| crystal | space group | case | functional | ²⁷Al quadrupolar coupling constant [MHz] | N↑ − N↓ in the atom's Voronoi cell [electrons] |
|---|---|---|---|---|---|
| wurtzite aluminum nitride | - | complex of H in an interstitial position and a C substitutional on N, charge +1, spin 1/2, about Cs symmetry, nucleus: Al with 3 N at 1.83 to 1.88 Å, 1 H at 1.97 Å and 1 C at 2.03 Å, 2.03 Å from the atom with the most spin, mean of 2 alike | r²SCAN on HSE06 geometries | 7.50 | 0.008 |
| α-aluminum oxide | No. 167 | complex of a N substitutional on O and a C substitutional on O, charge 0, spin 1/2, about C1 symmetry, nucleus: Al with 5 O at 1.86 to 2.02 Å and 1 C at 1.94 Å, 1.94 Å from the atom with the most spin | PBEsol on HSE06 geometries | -12.7 | 0.007 |